We ran r²SCAN on trigonal Rb$_{2}$TeO$_{3}$ (rubidium tellurite) (No. 147) and found that its net moment is 0.00 μB/atom.
When monoclinic silver copper oxide Ag$_{3}$CuO$_{4}$ (No. 15) is calculated with r2SCAN+U, the net moment is 0.00 μB/atom.